{"compound": "Cu₂ScInS₃Te", "space_group": "P1", "method": "HISS", "remark": "doubtful: the cell and its end members may not have kept one structure", "mixing enthalpy with respect to C2 Cu₂In₂S₃Te and C2 Cu₂Sc₂S₃Te [meV atom⁻¹]": 35.98}